HSE06 run on BaCaGa4O8 (space group No. 44), Mg_{Ga} finished: trap level E_t − E_v (0/-) = 1.22 eV, trap depth E_c − E_t (0/-) = 3.70 eV
HSE06 run on SiS2 (space group P21/c) finished: calculated energy band gap of an isolated layer = 4.25 eV
r2SCAN run on ZrCr2 (space group No. 63), (010) face, Cr termination above 2 Zr finished: mean of the two principal surface stresses (tension positive) = 0.5 N/m
r²SCAN with HSE06 band edges run on BaGe2O5 (barium digermanate) (space group No. 64), Vac_{Ge}, site 8f at 0 -0.0 0.36, in the growth that favours it most finished: formation energy (charge +2, Fermi level at VBM) = 2.06 eV, formation energy (charge +1, Fermi level at VBM) = 3.03 eV, formation energy (charge 0, Fermi level at VBM) = 4.70 eV, formation energy (charge -1, Fermi level at VBM) = 6.95 eV, formation energy (charge -2, Fermi level at VBM) = 9.35 eV, formation energy (charge -3, Fermi level at VBM) = 11.92 eV
r²SCAN with HSE06 band edges run on BiB3O6 (bismuth triborate) (space group No. 29), Cl_{O}, site 4a at 0.21 0.31 0.54 (remark: further charges may be stable) finished: trap level E_t − E_v (+/0) = 4.48 eV, trap depth E_c − E_t (+/0) = 0.89 eV
r²SCAN with HSE06 band edges run on α-magnesium pyrovanadate, O_{i} finished: number of unpaired electrons (q = +2) = 2, number of unpaired electrons (q = 0) = 0.00, number of unpaired electrons (q = -2) = 0.00
HSE06 run on rutile SnO2 (space group P42/mnm), Pt on Sn's site finished: emission bandwidth at room temperature for electron capture by a center of charge +1 = 0.60 eV
HSE06 run on Ba3Y2Cu2PtO10 (space group No. 12), (001) face, a half-occupied layer of O termination above O, from the bulk band edges finished: IP = 6.13 eV
r²SCAN+rVV10 run on Cd3BeTe4 (space group No. 121), (110) face, CdBeTe2 termination above Te, from the bulk band edges finished: IP = 5.55 eV
r2SCAN run on ErRuSi (space group Pnma), (100) surface, ending in Er over Ru finished: surface energy γ = 1.91 J/m²
r2SCAN run on Ba4Mo3O10 (space group No. 139), (101) face, O termination above Ba, O, Ba and O and, on the other side, Ba termination above O, Ba and O finished: averaged surface energy E_surf = 1.22 J/m², average tensile surface stress (τ_11 + τ_22)/2 = 1.6 N/m
r2SCAN run on LaNiGa2 (space group No. 65), Vac_{Ni}^0, Ni-rich finished: formation energy before geometry optimization = 1.59 eV, total magnetic moment change ΔM = 0.0 Bohr magnetons
r²SCAN with HSE06 band edges run on monoclinic hafnium oxide (space group No. 14), As_{O}, site 4e at 0.43 0.17 0.66 (remark: further charges may be stable) finished: emission bandwidth at room temperature for hole capture by a center of charge -1 = 0.62 eV
r2SCAN run on Au2Al (space group No. 62), (210) face, Au4Al2 termination above Au2Al finished: workfunction = 4.80 eV
HSE06 run on bixbyite indium oxide, diffusion of In-site Mg via In vacancies, -4 charge state (remark: The guest and the vacancy have formal charges of one sign, so they may repel, and be kept together only by the definition; this method missed its lab check) finished: activation energy for 3D migration = 1.95 eV
HSE06 run on zircon-type ZrSiO4 (space group No. 141), F diffusing interstitially, -1 charge state finished: migration energy barrier along the [0 0 1] direction = 0.06 eV
r2SCAN run on Fe5Ga2B2 (space group No. 64), (001) face, 2 Fe termination above B finished: outward shift δz of outer Fe atoms with respect to mid-slab = -0.26 Å
r2SCAN run on Co2Si-type distrontium germanide, (100) face, Sr termination above Sr and 2 Ge finished: surface energy γ = 0.62 J/m²
r²SCAN+rVV10 run on Pb0.111Mg0.889Se (space group Fm-3m), random alloy finished: atomic volume = 21.4 Å³/atom
r²SCAN+rVV10 with HSE06 band edges run on Zn3TeSe2 (space group Cc), Se vacancy, site 4a at 0.39 0.42 0.13, in the growth that favours it most (remark: further charges may be stable) finished: formation energy (charge +2, Fermi level at VBM) = 0.32 eV, formation energy (charge +1, Fermi level at VBM) = 1.68 eV, formation energy (charge 0, Fermi level at VBM) = 2.19 eV
r²SCAN with HSE06 band edges run on RbTmP4O12 (space group No. 14), Vac_{O}, site 4e at 0.16 0.71 0.1 finished: number of unpaired electrons (q = +2) = 0.00, number of unpaired electrons (q = +1) = 1, number of unpaired electrons (q = 0) = 0.00, number of unpaired electrons (q = -1) = 1, number of unpaired electrons (q = -2) = 0.00
r2SCAN run on YMgAg (space group P-62m), (10-10) surface, ending in Y over Ag finished: workfunction = 3.22 eV
r2SCAN run on α-alumina, Hf_{Al}–Hf_{Al} finished: binding energy for (Hf_{Al}–Hf_{Al})^2+ from Hf_{Al}^+ + Hf_{Al}^+ (positive if bound) = -0.36 eV, binding energy for (Hf_{Al}–Hf_{Al})^+ from Hf_{Al}^0 + Hf_{Al}^+ (positive if bound) = 1.09 eV, binding energy for (Hf_{Al}–Hf_{Al})^0 from Hf_{Al}^0 + Hf_{Al}^0 (positive if bound) = 1.72 eV, binding energy for (Hf_{Al}–Hf_{Al})^- from Hf_{Al}^- + Hf_{Al}^0 (positive if bound) = 2.26 eV, binding energy for (Hf_{Al}–Hf_{Al})^2- from Hf_{Al}^- + Hf_{Al}^- (positive if bound) = 1.92 eV
r2SCAN run on Ba2Si3O8 (space group P21/c) finished: heat of formation = -3.20 eV/atom; vs measured: formation enthalpy -1000.2 kcal/mol (298 K)
r²SCAN with HSE06 band edges run on ScIn(BO3)2 (space group No. 148), Sc-site vanadium, in the growth that favours it most (remark: further charges may be stable) finished: defect formation enthalpy with the Fermi energy at midgap = 0.16 eV
r2SCAN run on LaPdIn4 (space group No. 63), Vac_{Pd}^0, Pd-rich finished: ΔE_f = 1.64 eV
r²SCAN with HSE06 band edges run on Dy2OS2 (space group No. 14), Tm_{Dy}, site 4e at 0.08 0.14 0.32 (remark: 4f levels left out) finished: trap level E_t − E_v (+/0) = 0.09 eV, trap depth E_c − E_t (+/0) = 3.46 eV
r²SCAN with HSE06 band edges run on wurtzite-stannite copper cadmium germanium selenide, F_{Se}, site 4b at 0.23 0.85 0.86, in the growth that favours it most finished: formation energy (charge +1, Fermi level at VBM) = 0.83 eV, formation energy (charge -1, Fermi level at VBM) = 2.35 eV
r2SCAN run on NbFeAs (space group Pnma) finished: magnetic moment = 0.00 Bohr magnetons per atom
r2SCAN run on Al3FeC3 (space group R-3m), random alloy finished: mean first-shell distance R for Al–C pairs = 2.05 Å, mean first-shell distance R for Fe–C pairs = 2.06 Å
HSE06 run on monoclinic zirconia, Sc_{Zr}–Ta_{Zr} finished: trap level E_t − E_v (2+/+) = 0.29 eV, trap depth E_c − E_t (2+/+) = 4.92 eV, trap level E_t − E_v (+/0) = 0.38 eV, trap depth E_c − E_t (+/0) = 4.83 eV, trap level E_t − E_v (0/-) = 4.77 eV, trap depth E_c − E_t (0/-) = 0.44 eV
r2SCAN run on BaCuP2O7 (space group P-1), (010) surface, ending in 2 O over Cu, from the bulk band edges finished: electron affinity χ = 4.89 eV